Computed values

Q: What does revPBE+D3(BJ) give for GeSiO4 (P21) (+1.6% biaxial strain in the (001) plane, other dimensions held) (remark: doubtful)?
A: The directionally averaged hole effective mass (harmonic mean) is 2.886 mₑ.